First-principles data

DFT-r2SCAN gives an added nitrogen atom in amorphous Ta50Si20N30 (energetically preferred site, mean of the cells) (remark: a learned potential made the glass) a N–host nearest-neighbor distance of 1.92 angstrom and a number of nearest neighbours of N of 4.3.
LAK on r2SCAN geometries gives Zn2SnO4 (P4122) with 6.25% W substitution for Zn (1.5×10²¹ cm⁻³) (neutral impurity under periodic boundary conditions, site surrounded by 6 O, site-symmetry group 2, cell held at the undoped r2SCAN lattice, without spin-orbit coupling) (remark: not checked against measurements) a host-core-aligned shift of the valence band maximum (VBM) with doping of -0.090 eV, a fraction of spectral weight preserved at the valence band edge of 85 %, a tungsten character of the valence band edge of 0.3 %, a spin splitting at the top of the valence band (E_minority − E_majority) of 0.020 eV, a CBM shift upon doping, with host-core alignment of -0.067 eV and a spectral weight retained by the conduction band edge of 74 %.